First-principles data

With DFT (r2SCAN), we obtain for the 13 O atoms (those within 4 Å of the defect) at interstitial H (charge -1; as H on metal; nearest metals In at 1.8 Å, In at 3.1 Å, In at 3.4 Å, In at 3.5 Å and In at 3.5 Å) in amorphous In-Ga-Zn-O (In:Ga:Zn = 4:1:1) (remark: not checked against measurements; a learned potential made the glass; usually not the lowest form at this charge; without the cell's charged background, about 0.2 eV higher per unit of positive charge) an initial-state contribution to the mean oxygen 1s binding-energy shift from the same atoms in the absence of the defect of -0.08 eV. Calculations on the 13 O atoms (those within 4 Å of the defect) at an O vacancy holding one H (charge -1; as H on metal; the missing O was bonded to 4 Zn; nearest metals Zn at 1.6 Å, Zn at 1.8 Å, Zn at 2.1 Å, Zn at 2.3 Å and Zn at 3.1 Å) in amorphous Ga-Zn oxide (Ga:Zn = 1:5) with DFT (r2SCAN) (remark: not checked against measurements; a learned potential made the glass; it may ionize in a larger cell; metals trap two of the electrons, and in HSE06 such forms are almost never as stable as charge +1; without the cell's charged background, about 0.2 eV higher per unit of positive charge) yield an initial-state contribution to the mean oxygen 1s binding-energy shift from the same atoms in the absence of the defect of -0.17 eV. With DFT (r2SCAN), we obtain for the 12 O atoms (those within 4 Å of the defect) at interstitial H (charge -1; as H on metal; nearest metals Ga at 1.5 Å, Ga at 2.6 Å, Ga at 2.6 Å, In at 2.9 Å and Zn at 3.2 Å) in amorphous In-Ga-Zn-O (In:Ga:Zn = 1:4:1) (remark: not checked against measurements; a learned potential made the glass; usually not the lowest form at this charge; includes a lasting rearrangement of the glass; without the cell's charged background, about 0.2 eV higher per unit of positive charge) an initial-state contribution to the mean oxygen 1s binding-energy shift from the same atoms in the absence of the defect of -0.03 eV. With DFT (r2SCAN), we obtain for the 13 non-hydroxyl O atoms (those within 4 Å of the defect) at interstitial H (charge +1; as a hydroxyl; nearest metals Ga at 2.4 Å, Zn at 2.4 Å, Zn at 2.5 Å, Zn at 2.9 Å and Zn at 3.0 Å) in amorphous gallium zinc oxide with an atomic Ga:Zn ratio of 1:2 (remark: not checked against measurements; a learned potential made the glass; includes a lasting rearrangement of the glass; without the cell's charged background, about 0.2 eV higher per unit of positive charge) an initial-state contribution to the mean oxygen 1s binding-energy shift from the same atoms in the absence of the defect of 0.14 eV. With DFT (r2SCAN), we obtain for the 14 O atoms (those within 4 Å of the defect) at an O vacancy holding one H (charge +1; as H on metal; the missing O was bonded to 1 In and 2 Ga; nearest metals Ga at 1.7 Å, In at 2.1 Å, Ga at 2.3 Å, Ga at 3.2 Å and Ga at 3.4 Å) in amorphous indium gallium oxide with an atomic In:Ga ratio of 1:5 (remark: not checked against measurements; a learned potential made the glass; without the cell's charged background, about 0.2 eV higher per unit of positive charge) an initial-state contribution to the mean oxygen 1s binding-energy shift from the same atoms in the absence of the defect of 0.22 eV. With DFT (r2SCAN), we obtain for the 16 O atoms (those within 4 Å of the defect) at an O vacancy holding one H (charge -1; as H on metal; the missing O was bonded to 2 In and 2 Zn; nearest metals In at 1.6 Å, In at 2.0 Å, Zn at 2.1 Å, Zn at 3.2 Å and Zn at 3.5 Å) in amorphous In-Ga-Zn-O (In:Ga:Zn = 5:1:3) (remark: not checked against measurements; a learned potential made the glass; metals trap two of the electrons, and in HSE06 such forms are almost never as stable as charge +1; without the cell's charged background, about 0.2 eV higher per unit of positive charge) an initial-state contribution to the mean oxygen 1s binding-energy shift from the same atoms in the absence of the defect of 0.07 eV. Calculations on the 13 O atoms (those within 4 Å of the defect) at interstitial H (charge -1; as H on metal; nearest metals In at 1.8 Å, Zn at 2.7 Å, In at 2.8 Å, Zn at 2.9 Å and Zn at 2.9 Å) in amorphous indium zinc oxide with an atomic In:Zn ratio of 1:5 with DFT (r2SCAN) (remark: not checked against measurements; a learned potential made the glass; usually not the lowest form at this charge; includes a lasting rearrangement of the glass; without the cell's charged background, about 0.2 eV higher per unit of positive charge) yield an initial-state contribution to the mean oxygen 1s binding-energy shift from the same atoms in the absence of the defect of -0.04 eV. Calculations on the 11 non-hydroxyl O atoms (those within 4 Å of the defect) at interstitial H (charge -1; as a hydroxyl; nearest metals Zn at 2.4 Å, Ga at 2.4 Å, In at 2.6 Å, In at 2.8 Å and Zn at 3.0 Å) in amorphous In-Ga-Zn-O (In:Ga:Zn = 2:1:3) with DFT (r2SCAN) (remark: not checked against measurements; a learned potential made the glass; metals trap two of the electrons, and in HSE06 such forms are almost never as stable as charge +1; without the cell's charged background, about 0.2 eV higher per unit of positive charge) yield an initial-state contribution to the mean oxygen 1s binding-energy shift from the same atoms in the absence of the defect of -0.06 eV. Calculations on the 12 non-hydroxyl O atoms (those within 4 Å of the defect) at interstitial H (charge +1; as a hydroxyl; nearest metals Ga at 2.3 Å, Ga at 2.5 Å, Ga at 2.6 Å, In at 2.8 Å and In at 2.9 Å) in amorphous In-Ga oxide (In:Ga = 1:2) with DFT (r2SCAN) (remark: not checked against measurements; a learned potential made the glass; without the cell's charged background, about 0.2 eV higher per unit of positive charge) yield an initial-state contribution to the mean oxygen 1s binding-energy shift from the same atoms in the absence of the defect of 0.12 eV. Calculations on the 10 O atoms (those within 4 Å of the defect) at an O vacancy (charge 0; the missing O was bonded to 2 Ga and 1 Zn; nearest metals Ga at 1.2 Å, Ga at 1.6 Å, Zn at 2.5 Å, Ga at 3.1 Å and Ga at 3.3 Å) in amorphous gallium zinc oxide with an atomic Ga:Zn ratio of 5:1 with DFT (r2SCAN) (remark: not checked against measurements; a learned potential made the glass) yield an initial-state contribution to the mean oxygen 1s binding-energy shift from the same atoms in the absence of the defect of -0.10 eV. With DFT (r2SCAN), we obtain for the 13 O atoms (those within 4 Å of the defect) at an O vacancy holding one H (charge +1; as H on metal; the missing O was bonded to 4 In; nearest metals In at 2.0 Å, In at 2.1 Å, In at 2.2 Å, In at 2.9 Å and In at 3.5 Å) in amorphous In2O3 (remark: not checked against measurements; a learned potential made the glass; without the cell's charged background, about 0.2 eV higher per unit of positive charge) an initial-state contribution to the mean oxygen 1s binding-energy shift from the same atoms in the absence of the defect of 0.04 eV. Calculations on the 18 non-hydroxyl O atoms (those within 4 Å of the defect) at an O vacancy holding two H (charge +2; as one H on metal and a hydroxyl; the missing O was bonded to 3 In; nearest metals In at 1.9 Å, In at 2.2 Å, In at 2.7 Å, In at 3.1 Å and In at 3.3 Å) in amorphous indium zinc oxide with an atomic In:Zn ratio of 5:1 with DFT (r2SCAN) (remark: not checked against measurements; a learned potential made the glass; without the cell's charged background, about 0.2 eV higher per unit of positive charge) yield an initial-state contribution to the mean oxygen 1s binding-energy shift from the same atoms in the absence of the defect of 0.17 eV. With DFT (r2SCAN), we obtain for the 102 O atoms in amorphous In-Ga-Zn-O (In:Ga:Zn = 3:2:1) (pristine structure from quench run 4) (remark: not checked against measurements; a learned potential made the glass) a mean initial-state 1s binding energy of the 9 O atoms bound to 3 In and 1 Zn minus that of all O atoms of -0.08 eV, an initial-state ΔBE(O 1s), avg. of the 4 atoms bonded to 4 In vs. avg. of all O of 0.13 eV, a mean initial-state 1s binding energy of the 11 O atoms bound to 1 In and 2 Ga minus that of all O atoms of 0.06 eV, an initial-state O 1s core-level shift (CLS) averaged over the 5 sites bonded to 1 In, 2 Ga and 1 Zn and referenced to the mean binding energy of all O sites of 0.28 eV, an initial-state O 1s core-level shift (CLS) averaged over the 7 sites bonded to 1 In, 1 Ga and 1 Zn and referenced to the mean binding energy of all O sites of -0.27 eV and an initial-state O 1s core-level shift (CLS) averaged over the 4 sites bonded to 1 In, 1 Ga and 2 Zn and referenced to the mean binding energy of all O sites of 0.11 eV. With DFT (r2SCAN), we obtain for the 13 O atoms (those within 4 Å of the defect) at an O vacancy (charge +2; the missing O was bonded to 1 Ga and 2 Zn; nearest metals Zn at 2.5 Å, Zn at 2.5 Å, Ga at 2.8 Å, Ga at 3.1 Å and Ga at 3.4 Å) in amorphous gallium zinc oxide with an atomic Ga:Zn ratio of 1:1 (remark: not checked against measurements; a learned potential made the glass; includes a lasting rearrangement of the glass; without the cell's charged background, about 0.2 eV higher per unit of positive charge) an initial-state contribution to the mean oxygen 1s binding-energy shift from the same atoms in the absence of the defect of -0.05 eV. With DFT (r2SCAN), we obtain for the 12 O atoms (those within 4 Å of the defect) at an O vacancy holding one H (charge +1; as H on metal; the missing O was bonded to 2 Ga and 1 Zn; nearest metals Ga at 1.6 Å, Zn at 2.6 Å, Ga at 2.7 Å, Ga at 2.9 Å and Ga at 3.1 Å) in amorphous In-Ga-Zn-O (In:Ga:Zn = 1:2:1) (remark: not checked against measurements; a learned potential made the glass; without the cell's charged background, about 0.2 eV higher per unit of positive charge) an initial-state contribution to the mean oxygen 1s binding-energy shift from the same atoms in the absence of the defect of 0.13 eV. Calculations on the 12 O atoms (those within 4 Å of the defect) at an O vacancy holding one H (charge +1; as H on metal; the missing O was bonded to 1 In and 3 Zn; nearest metals Zn at 1.7 Å, Zn at 2.0 Å, Zn at 2.3 Å, In at 2.8 Å and In at 3.1 Å) in amorphous indium zinc oxide with an atomic In:Zn ratio of 1:2 with DFT (r2SCAN) (remark: not checked against measurements; a learned potential made the glass; includes a lasting rearrangement of the glass; without the cell's charged background, about 0.2 eV higher per unit of positive charge) yield an initial-state contribution to the mean oxygen 1s binding-energy shift from the same atoms in the absence of the defect of 0.06 eV. With DFT (r2SCAN), we obtain for the 11 O atoms (those within 4 Å of the defect) at an O vacancy (charge 0; the missing O was bonded to 2 In, 1 Ga and 1 Zn; nearest metals Zn at 1.6 Å, Ga at 1.7 Å, In at 2.4 Å, In at 2.6 Å and In at 3.5 Å) in amorphous In-Ga-Zn-O (In:Ga:Zn = 2:3:1) (remark: not checked against measurements; a learned potential made the glass) an initial-state contribution to the mean oxygen 1s binding-energy shift from the same atoms in the absence of the defect of 0.05 eV.